one NH3 molecule on free-standing graphene with a six-atom hole (one ring) whose 6 rim atoms are replaced by N, dissociated and chemisorbed
functional: r2SCAN+rVV10
remark: one such state, which may not be the lowest
distance of its centre of mass from the sheet's mid-plane: 0.75 Å
lateral distance of its centre of mass from the defect's centre: 1.48 Å
Bader charge of the molecule's atoms together: 0.72 e
shortest distance from the molecule's N to the sheet's N: 1.42 Å
shortest distance from the molecule's H to the sheet's N: 1.03 Å
longest N-H distance between the molecule's formerly bonded atoms: 1.818 Å